Task: estimate the transition-state theory on r2SCAN+rVV10 result for the reaction Si-C + HCl → Si-Cl + H-C of one molecule with one Si-C bond in hydrogenated amorphous silicon carbonitride (SiCN:H) with 39% H (modelled as Si36N22C28H54) (at one 1.89 Å bond picked for a low transition state and for a low product, with the attacked Si bonded to 1 H, 1 N and 2 C, and the leaving C to 1 H and 3 Si at angles of 90°, 110° and 146° to the bond) (remark: not checked against measurements; the glass is a bond-switching model; the highest of 2 saddles; no tunnelling or back reaction).
Answer: log10 of the prefactor in s⁻¹ (including the zero-point term, 25 °C) 11.2, log10 of the rate constant in s⁻¹ (once the molecule is beside the bond, 400 °C) 5.5, log10 of the rate per bond in s⁻¹ (in equilibrium with the gas at 1 bar, 400 °C) 2.1, log10 of the prefactor in s⁻¹ (including the zero-point term, 400 °C) 11.7, log10 of the rate constant in s⁻¹ (once the molecule is beside the bond, 900 °C) 8.3 and log10 of the rate per bond in s⁻¹ (in equilibrium with the gas at 1 bar, 900 °C) 3.7